r2SCAN gives ScWCu2C [I4/mmm, no. 139] a net magnetic moment of 0.00 μB per atom.
r2SCAN gives LaF3 [P63/mmc, no. 194] a net magnetic moment of 0.00 μB per atom.
r2SCAN predicts that SrFe2Si2 [I4/mmm, no. 139] has a net magnetic moment of 0.00 μB per atom.
r2SCAN predicts that CuIrO2 [Cm, no. 8] has a net magnetic moment of 0.00 μB per atom.
r2SCAN gives Ge5OSe4 [P21/c, no. 14] a net magnetic moment of 0.00 μB per atom.
r2SCAN predicts that RaAg2Au4 [P42/mnm, no. 136] has a net magnetic moment of 0.00 μB per atom.
r2SCAN gives BaAlO2(O2) [P1, no. 1] (remark: the magnetic order is undecided) a net magnetic moment of 0.08 μB per atom.
r2SCAN gives Mg3VO4 [Pm-3m] a net magnetic moment of 0.00 μB per atom.
r2SCAN+rVV10 predicts that Sn4SiO10 [P21, no. 4] has a net magnetic moment of 0.00 μB per atom.
optB86b-vdW gives Zn2ScAlSeS4 [R3m, no. 160] a net magnetic moment of 0.00 μB per atom.
r2SCAN gives CaCd2P2 [P-3m1] a net magnetic moment of 0.00 μB per atom.
r2SCAN+U predicts that LuNiO2 [P63/mcm, no. 193] (remark: the magnetic order is undecided) has a net magnetic moment of 0.25 μB per atom.
r2SCAN+rVV10 predicts that Mg2VSe4F [C2/m] (remark: the magnetic order is undecided) has a net magnetic moment of 0.27 μB per atom.
r2SCAN gives MnCo2Al8 [Cmmm, no. 65] a net magnetic moment of 0.27 μB per atom.
r2SCAN gives Zn2WO5 [C2/c, no. 15] a net magnetic moment of 0.00 μB per atom.
r2SCAN gives LiCo4Mn5Si10N20 [I-4, no. 82] a net magnetic moment of 0.30 μB per atom.